crystal & theory & E − E_start [eV] \\
\hline
Si: the Si(001) surface with 1 B, 2 P and 2 H added, and 2 Si removed, structure c53857 & r²SCAN & -0.41 \\